Simulation summary

* orthorhombic LaNi4Zn (space group Cmmm, #65): DFT (LDA) E_f -0.36 eV atom⁻¹
* NiPd2Cu3P6 (space group R-3): PET-OMat-S (machine-learned potential) E_f -0.12 eV atom⁻¹
* CsLuSeTe (space group R3m): DFT-PBEsol E_f -1.47 eV atom⁻¹
* BaAlAu2Zn (space group I-4m2): DFT-PBEsol E_f -0.55 eV atom⁻¹
* rhombohedral Sr2LaBiO6 (space group R-3, #148): r2SCAN+rVV10 E_f -2.64 eV atom⁻¹
* tetragonal Ta2W2Co (space group I4/mmm, #139): DFT-r2SCAN (remark: not the ground state) E_f -0.10 eV atom⁻¹
* Ti6In2O (space group Fm-3m): MS1 E_f -0.80 eV atom⁻¹
* tetragonal Zr2N2S (space group I4/mmm, #139): rSCAN E_f -1.82 eV atom⁻¹